Simulation summary

B3LYP-D4/C-PCM gives the aqueous cleavage of the Ge-Ge bond of Ge(OGeH3)3-GeH3 (a cluster model of germanium under its native oxide) by OH⁻ (explicit solvation by 3 further H2O, 1 mol dm⁻³ etchant, by an associative mechanism) (remark: this method missed its lab check; ωB97M-V's barriers for Ge and SiGe are far above those from measured etch rates) a free energy rise between the two structures that determine the ωB97M-V barrier (25 °C) of 84.1 kJ mol⁻¹. B3LYP-D4/C-PCM gives Si–O bond cleavage in Si(OSiH3)2F-OSiH3 (SiO2 cluster model) by HF2⁻ and NH4⁺ in aqueous solution (extra explicit H2O: 3, etchant: 1 mol/L, preassociated, mechanism: associative) (remark: this method missed its lab check) a free energy rise between the two structures that determine the ωB97M-V barrier (25 °C) of 72.5 kJ mol⁻¹.